Simulation summary

crystal & symmetry & case & method & magnetic moment [μB per atom] \\
\hline
Hf-Ti-Ga compound Hf$_3$Ti$_2$Ga$_3$ & #193 & (0001)-plane biaxial strain: +0.8% & DFT-PBEsol & 0.07 \\